At the r2SCAN+rVV10 level, the reaction O-H* + Ru(EtCp)(dmpd) → O-Ru(EtCp)* + Hdmpd (Ru(EtCp)(dmpd) = (2,4-dimethylpentadienyl)(ethylcyclopentadienyl)ruthenium) on a-Ta2O5 with a surface OH coverage of 4.7 per nm² (slab cell with a surface area of 1.27 nm²) (remark: one patch of a glass that a learned potential made; the slab has a lower form) shows a bond distance of the new Ru-O bond in the final state of 2.08 Å. At the detailed balance with unit sticking on optB88-vdW//rev-vdW-DF2 level, CpH adsorbed on Co/Si-terminated CoSi2(110) (remark: the same calculation in rev-vdW-DF2 missed its lab check on binding energies) shows a log10 of the rate constant for desorption in s⁻¹ at 200 °C of 3.2, a log10 of the rate constant for desorption in s⁻¹ at 300 °C of 5.8 and a log10 of the rate constant for desorption in s⁻¹ at 400 °C of 7.7. According to ωB97M-V//ωB97X-D3(BJ), the gas-phase dissociation SnH3Et⁺ (in loosely held pieces) → SnH3⁺ + C2H5 (remark: not checked against measurements) has a dissociation energy at 0 K of 1.74 eV. According to HSE06, the H_i defect in cuprite red copper oxide (energetically preferred configuration in each charge state) (remark: not checked against measurements) has a ΔEf (q = +1, EF = E_VBM) at a hydrostatic volume change ΔV/V0 = -1.5% of 92 meV, a ΔEf (q = +1, EF = E_VBM) at a hydrostatic volume change ΔV/V0 = +1.5% of -118 meV, a change in defect formation energy at -2% biaxial strain in the (001) plane, most favorable orientation, charge state +1, Fermi level at the VBM of 79 meV, a change in defect formation energy at +2% biaxial strain in the (001) plane, most favorable orientation, charge state +1, Fermi level at the VBM of 4 meV, a change in defect formation energy at -1% strain under uniaxial stress along [110] for charge state +1, most favorable orientation, Fermi level at the VBM of 22 meV and a change in defect formation energy at +1% strain under uniaxial stress along [110] for charge state +1, most favorable orientation, Fermi level at the VBM of -1 meV. At the RPBE level, the (21-33) twin boundary in Mg-type Re (remark: the same calculation in r2SCAN missed its lab check) shows a γGB of 1.451 J m⁻². At the scalar-relativistic CCSD(T) level, an isolated Cr⁰–Cr⁰ atom pair (lowest-energy state found, zero impact parameter, as a function of c.m. collision energy) (remark: not checked against measurements; less sure, as one determinant describes the pair poorly) shows a r_min(E = 1 eV) of 1.454 Å, a r_min(E = 3 eV) of 1.359 Å and a r_min(E = 10 eV) of 1.223 Å. At the r2SCAN+rVV10 on rescaled rev-vdW-DF2 geometries level, Ru in place of one Rh atom 0.5 Å below the Si-terminated MnP-type RhSi(011) surface (axes b < a < c) (remark: the same calculation in rev-vdW-DF2 missed its lab check on pure metals) shows a reaction energy ΔE for host + Ru(s) → Ru-substituted host + Rh(s) of 0.89 eV and a segregation energy E_seg with respect to the same type of site at a depth of 3.3 Å (negative if this site is favoured) of 0.29 eV. According to r2SCAN+rVV10, polar orthorhombic HfO2 (space group Pca2₁) ((001) film, in-plane biaxial strain -3%, best (lowest) unconstrained path found for reversing P in 32 f.u.) has a VTS per cation of 31.83 Å³ and a theoretical VBM–CBM gap (at the transition state) of 4.9 eV. At the TASK level, V_O near the interface of orthorhombic Hf0.5Zr0.5O2 with its (100) face on amorphous SiO2 (site bonded to 1 Hf and 2 Zr, 1.8 Å on the orthorhombic Hf0.5Zr0.5O2 side of interface 2) (remark: one site in one model; shallow levels aren't counted) shows a favoured charge state with the Fermi level at the valence band edge of orthorhombic Hf0.5Zr0.5O2 of 2 e and a stable charge state with the Fermi level at the CBM of orthorhombic Hf0.5Zr0.5O2 of -2 e. According to scalar-relativistic LDA, an isolated neutral O–Au atom pair (lowest-energy state found, zero impact parameter, as a function of c.m. collision energy) (remark: not checked against measurements) has a r_min(E = 1 eV) of 1.425 Å, a r_min(E = 3 eV) of 1.377 Å, a r_min(E = 10 eV) of 1.268 Å, a r_min(E = 30 eV) of 1.113 Å, a r_min(E = 100 eV) of 0.898 Å and a r_min(E = 300 eV) of 0.695 Å. According to rev-vdW-DF2//r2SCAN+rVV10, the etch step (*O)2(*S)SiF + H2O(g) → (*O)(*S)SiF(OH) + *OH (H2O breaking the Si-O back bond; S in place of one of the site's O neighbours) on OH-terminated α-cristobalite SiO2(101) (4.9 single silanols/nm²) (A = 1.63 nm² per surface cell) (remark: not checked against measurements) has an adsorption energy before reaction (negative if bound) of -0.60 eV, a reaction energy ΔEr from the isolated reactants to the product of 0.40 eV and a reaction energy from the separated reactants to the product, at the best site found of -0.11 eV. According to r2SCAN, Ga7Pd3 in #229 has a lattice constant a of 8.777 Å. Measurements on it find a = 8.76 Å (Ir3Sn7 type).